the gas-phase dissociation ZnEt(tBu) → Zn(tBu) + C2H5 by ωB97M-V//ωB97X-D3(BJ) (remark: not checked against measurements) -> bond dissociation energy D_0 2.70 eV
CoSi [P213], complex of one Si atom on an Co site and one Co vacancy by RPBE (remark: not checked against measurements) -> binding energy (Co vacancy and Si on Co's site, energy cost of separating the pair) 0.07 eV
clean NiSi(010) surface (indexed in Pnma with b as the shortest axis), surface Ni atom (bonded to 6 Si, and to N of the adsorbate; 1.7 Å below the adsorbate-free surface's top heavy atom) beside adsorbed atomic N, surface coverage 0.89 nm⁻² by r2SCAN+rVV10 (remark: the thin slab distorts; the surface is metastable, as it has a lower form) -> minimum bond distance r_min(Ni–Si) 2.24 Å, longest Ni-Si bond distance 2.58 Å, Ni–N bond length to the adsorbate 2.26 Å
clean copper (111) surface, reaction [I]* + HfCp(NMe2)3 → NMe2* + [I]Hf(C5H5)(NMe2)2 (HfCp(NMe2)3 = (cyclopentadienyl)tris(dimethylamido)hafnium) at a full inhibitor layer of iodoethane (bound by EtI → C2H5* + I*; 2.7 per nm²), 1.48 nm² periodic slab model by r2SCAN+rVV10 (remark: not checked against measurements; from a constrained structure, not a true saddle) -> apparent activation energy relative to the separated reactants 1.13 eV, activation barrier from the adsorbed state 1.95 eV
MoOCl4* dissociation to MoCl4* + O* on H/Mo(321) with 10.8 H atoms/nm², periodic surface cell of 1.11 square nanometres by harmonic transition-state theory on RPBE//rev-vdW-DF2 (remark: it may split as it lands; the barrier may be too high, as the path starts above the reactants' lowest state; the layer rearranges into a higher form than its reference, and a lower one may exist; may be too fast, as any rise to the separated fragments isn't counted; further bonds break past the saddle) -> log10(k1/s⁻¹), forward step, T = 200 °C 9.1, log10(k1/s⁻¹), forward step, T = 300 °C 9.8, log10(k1/s⁻¹), forward step, T = 400 °C 10.2
gas-phase MoOCl⁺ production via e⁻ + MoOCl(NH2) → MoOCl⁺ + NH2 + 2e⁻ by B2GP-PLYP-D3(BJ)//ωB97X-D3(BJ) (remark: not checked against measurements; a ground state's spin is unsure) -> thermodynamic threshold energy at 0 K 11.95 eV
gas-phase dissociative electron attachment e⁻ + Ir(Me-amd)(C2H4) → Ir(C2H4)⁻ + Me-amd, Me-amd: N,N'-dimethylacetamidinato by PBE0-D3(BJ)//ωB97X-D3(BJ) (remark: not checked against measurements; a ground state's spin is unsure) -> thermodynamic threshold energy at 0 K 2.95 eV
bare MgO(100) surface, Ga atom (bonded to 3 C, and to O of the surface) of intact adsorbed GaMe3, surface coverage 0.71 nm⁻² by r2SCAN on r2SCAN+rVV10 geometries -> net Bader charge of the gallium atom in the ground state 1.31 e, q_Bader(Ga) with the core hole (hole charge included) 1.58 e, number of electrons gained by the adsorbate on core-hole formation from Bader analysis, which overestimates the charge transfer 0.19
C2H6 adsorbed on the Ru(10-11) surface by optB88-vdW//rev-vdW-DF2 (remark: the same calculation in rev-vdW-DF2 missed its lab check on binding energies) -> harmonic Gibbs free energy of adsorption at 10 Pa and 200 °C 0.60 eV, harmonic Gibbs free energy of adsorption at 10 Pa and 300 °C 0.80 eV, harmonic Gibbs free energy of adsorption at 10 Pa and 400 °C 1.00 eV
La3Sn4 [Cmcm], structure optimized with r2SCAN, axes chosen so that c > b > a by LAK -> ρλ along the a axis at constant λ 34.3 ×10⁻¹⁶ Ω m², ρ₀λ product along b (constant mean free path approximation) 55.6 ×10⁻¹⁶ Ω m², resistivity–mean free path product for transport along c, constant-λ approximation 30.6 ×10⁻¹⁶ Ω m², product of bulk resistivity and electron mean free path ρ0λ (constant λ, conductivity averaged over directions) 37.6 ×10⁻¹⁶ Ω m²
α-Ga2O3, vacant Ga lattice site, defect charge -3, conc. 1E20 cm-3, temp. 300 K, relaxation-time approx., w/o free-carrier scattering by PBEsol (partly with r2SCAN force constants) + T-matrix and Boltzmann transport (remark: the same calculation in r2SCAN missed its lab check on dopants that give free carriers; the defect's scattering is probably a little low; the change in the bonds probably reaches beyond the atoms calculated; a lower structure may have been missed; this charge state may not be the stable one) -> upper cutoff frequency for 50% of the cumulative phonon thermal conductivity 2.2 THz, phonon mean free path at 50% cumulative thermal conductivity 63 nm
gaseous NbF4(NHMe), name: tetrafluoro(methylamido)niobium by ωB97X-D3(BJ) -> shortest Nb–F bond length (central atom to ligand) 1.861 Å, maximum centre-to-ligand Nb–F distance 1.878 Å, Nb-N internuclear distance 1.928 Å, smallest F–Nb–F bond angle 91 °, largest angle subtended at Nb by two F atoms 174 °, minimum F-Nb-N angle 86 °
solid W(iPr-amd)(C5Me5)(NtBu), molecular crystal, space group Pnma, Z = 4 by rev-vdW-DF2 -> mean W–N bond distance 2.028 Å, mean W–C bond distance 2.356 Å, min. intermol. H-H dist. 2.00 Å, min. intermol. C-C dist. 3.26 Å, shortest intermolecular C···H distance 2.76 Å
Rh [Fm-3m], nitrogen interstitial (N_i) by DFT-r2SCAN (remark: not checked against measurements) -> formation energy above that of the most favorable N site 0.00 eV
4H-SiC [P63mc], Pt on C's site, on the 2a site with 4 Si neighbours at a mean 1.89 Å by DFT-HSE06 -> r_min(Pt–Si), charge state q = +2 2.25 Å, displacement of Pt from the lattice site in charge state +2 0.28 Å, r_min(Pt–Si), charge state q = +1 2.23 Å, displacement of Pt from the lattice site in charge state +1 0.21 Å, r_min(Pt–Si), charge state q = 0 2.25 Å, displacement of Pt from the lattice site in charge state 0 0.47 Å
gas-phase ligand exchange Pt(MeCp)(CH3)3 + Al(CH3)2Cl → Pt(MeCp)(CH3)2Cl + Al(CH3)3 by ωB97X-D3(BJ) -> length of the newly formed Pt–Cl bond in the first product 2.32 Å, Mayer bond index for the Pt-Cl bond formed in the first product 0.79, Hirshfeld charge of Pt in the first product 0.49 e, distance between the newly bonded Al and C atoms in the second product 1.96 Å, Mayer bond order (MBO) of the newly formed Al–C bond in the second product 1.05, Hirshfeld charge on Al in the second product 0.59 e